Computed values

r²SCAN on r²SCAN+rVV10 geometries predicts that a surface Hf atom (bonded to 6 O, and to C of the adsorbate; 1.5 Å below the adsorbate-free surface's top heavy atom) beside intact adsorbed 1,3-dimethylimidazol-2-ylidene on hydroxylated (-111) surface of monoclinic HfO2 with 2.3 terminal and 2.3 bridging OH groups per nm² (adsorption density 0.76 nm⁻²) has a Q_Bader of Hf (ground state) of 2.65 e and a Hf Bader charge (core-hole state, incl. hole charge) of 2.76 e.